First-principles data

Calculations on Ru2Ba (space group P6/mmm) with DFT-PBEsol yield a volume per atom of 24.9 Å³ per atom.